First-principles data

When Ta<sub>2</sub>HfScBa<sub>4</sub>O<sub>12</sub> [#166] is calculated with r2SCAN, the bulk modulus is 170 GPa.

When Sc<sub>2</sub>Ba<sub>3</sub>O<sub>6</sub> [#167] is calculated with r2SCAN, the bulk modulus is 100 GPa.